First-principles data

Task: estimate the PBEsol result for OsNi2Si (Fm-3m) (on the lattice of FeNi2Si).
Answer: magnetic moment per atom 0.00 μB/atom

Q: What does PBEsol give for tetragonal rutile VO2 (-1% axial strain in the [100] direction)?
A: The magnetic moment per atom is 0.33 μB/atom.

Task: estimate the PBE result for cubic RuNi2Ge (Fm-3m) (using the RuNi2Sn cell parameters).
Answer: magnetic moment per atom 0.33 μB/atom

Task: estimate the r2SCAN result for orthorhombic K2Na3NiO4 (Pmn21).
Answer: magnetic moment per atom 0.00 μB/atom

Task: estimate the PBE result for SrMnBi2 (P4/nmm).
Answer: magnetic moment per atom 0.00 μB/atom

Q: What does optB88-vdW give for NbMnPb2Si2 (C2/m)?
A: The magnetic moment per atom is 0.53 μB/atom.

Task: estimate the r2SCAN result for orthorhombic V2GeO4F2 (Pnma).
Answer: magnetic moment per atom 0.44 μB/atom

Task: estimate the PBE result for monoclinic Sr2HfRuO6 (C2/m).
Answer: magnetic moment per atom 0.20 μB/atom